{"formula": "tetragonal RhRu₂Ta", "sg": "P4/mmm", "case": "neutral antisite Rh on the Ru sublattice, 32-atom cell", "xc": "GGA-PBEsol", "average DOS within approximately ±0.4 eV of the Fermi level [states/eV per atom]": 0.912}
{"formula": "Ta₂Te₃", "case": "Se at the Te position (site 1 of 3) in a sheet, 1 in 18", "xc": "GGA-PBEsol", "average DOS within approximately ±0.4 eV of the Fermi level [states/eV per atom]": 0.372}
{"formula": "trigonal AlPd₄ZnZr₂", "sg": "P3̄m1", "case": "neutral antisite Zr on the Al sublattice, 72-atom cell", "xc": "HSE", "average DOS within approximately ±0.4 eV of the Fermi level [states/eV per atom]": 0.468}
{"formula": "tetragonal SbSn₄Sr₃", "sg": "I4/mcm", "xc": "optB88-vdW", "average DOS within approximately ±0.4 eV of the Fermi level [states/eV per atom]": 0.485}
{"formula": "orthorhombic In₆La₅Sr", "sg": "Immm", "case": "neutral antisite Sr on the La sublattice (site 2 of 3), 24-atom cell", "xc": "HSEsol", "average DOS within approximately ±0.4 eV of the Fermi level [states/eV per atom]": 0.529}
{"formula": "cubic AlMoTiW", "sg": "F4̄3m", "xc": "HSE", "average DOS within approximately ±0.4 eV of the Fermi level [states/eV per atom]": 0.742}
{"formula": "trigonal PdSn₂Zr₆", "sg": "P31m", "case": "neutral interstitial Sn, 27-atom cell", "xc": "GGA-PBEsol", "average DOS within approximately ±0.4 eV of the Fermi level [states/eV per atom]": 0.831}
{"formula": "tetragonal AlCuPt₂", "sg": "P4/mmm", "case": "Mn at the Cu position, 12.5% Mn", "xc": "GGA-PBEsol", "average DOS within approximately ±0.4 eV of the Fermi level [states/eV per atom]": 0.249, "DOS spin polarization near EF [%]": -10.63, "total magnetization of the cell [Bohr magnetons]": 4.011, "maximum local spin moment [Bohr magnetons]": 3.589}
{"formula": "hexagonal NPdTi₂", "sg": "P6₃/mmc", "case": "neutral N-site vacancy, 32-atom cell", "xc": "r²SCAN+SOC", "average DOS within approximately ±0.4 eV of the Fermi level [states/eV per atom]": 0.756}
{"formula": "1T-NbTe₂", "case": "Bi at the Te position, 12.5% Bi", "xc": "optB88-vdW", "average DOS within approximately ±0.4 eV of the Fermi level [states/eV per atom]": 0.646}
{"formula": "monoclinic Ca₂HfN₄Ta", "sg": "P2/m", "case": "neutral interstitial N, 32-atom cell", "xc": "GGA-PBEsol", "average DOS within approximately ±0.4 eV of the Fermi level [states/eV per atom]": 0.197}
{"formula": "cubic IrRuScTa", "sg": "F4̄3m", "case": "neutral antisite Ru on the Sc sublattice, 32-atom cell", "xc": "OFR2", "average DOS within approximately ±0.4 eV of the Fermi level [states/eV per atom]": 0.686}
{"formula": "Ba2Mg3Al", "sg": "R-3m", "xc": "MS1", "average DOS within approximately ±0.4 eV of the Fermi level [states/eV per atom]": 0.772}
{"formula": "trigonal Hf₃SSe₃Te₂", "sg": "P3m1", "xc": "r²SCAN+SOC", "average DOS within approximately ±0.4 eV of the Fermi level [states/eV per atom]": 0.172}
{"formula": "trigonal La₃PtRh₂Sn₃", "sg": "P31m", "xc": "HSE", "average DOS within approximately ±0.4 eV of the Fermi level [states/eV per atom]": 0.418}
{"formula": "orthorhombic AgAuRhY", "sg": "Pmmm", "case": "Li at the Ag position, 1 in 8", "xc": "GGA-PBEsol", "remark": "doubtful", "average DOS within approximately ±0.4 eV of the Fermi level [states/eV per atom]": 0.207}
{"formula": "hexagonal GePdTi", "sg": "P6̄2m", "xc": "r²SCAN", "average DOS within approximately ±0.4 eV of the Fermi level [states/eV per atom]": 0.580}
{"formula": "monoclinic Mg₄Pt₅Sn₆", "sg": "Cm", "xc": "r²SCAN+D3(BJ)", "average DOS within approximately ±0.4 eV of the Fermi level [states/eV per atom]": 0.376}
{"formula": "tetragonal Cu₂GaHf₂InPd₂", "sg": "P4̄m2", "case": "neutral Hf-site vacancy (14-fold site), 32-atom cell", "xc": "optB88-vdW", "average DOS within approximately ±0.4 eV of the Fermi level [states/eV per atom]": 0.456}
{"formula": "rhombohedral Co₅NiPd₂", "sg": "R3m", "case": "Cu at the Co position (site 4 of 5), 20% Cu", "xc": "DFT-LDA", "average DOS within approximately ±0.4 eV of the Fermi level [states/eV per atom]": 1.186, "DOS spin polarization near EF [%]": -60.68, "total magnetization of the cell [Bohr magnetons]": 7.775, "maximum local spin moment [Bohr magnetons]": 1.673}
{"formula": "hexagonal LaPd₆Si₄", "sg": "P6̄m2", "case": "Ga at the Si position (9-fold site), 1 in 12", "xc": "HSE12s", "average DOS within approximately ±0.4 eV of the Fermi level [states/eV per atom]": 0.355}
{"formula": "trigonal C₃Nb₃TaW₂", "sg": "P3m1", "case": "neutral antisite Ta on the W sublattice (site 1 of 2), 36-atom cell", "xc": "BLYP", "average DOS within approximately ±0.4 eV of the Fermi level [states/eV per atom]": 0.411}
{"formula": "L12 Rh₃Ta", "case": "Pd at the Rh position, 1 in 24", "xc": "HSE", "average DOS within approximately ±0.4 eV of the Fermi level [states/eV per atom]": 0.408}
{"formula": "Ta2TiC2Si", "sg": "I4mm", "xc": "HSE", "average DOS within approximately ±0.4 eV of the Fermi level [states/eV per atom]": 0.205}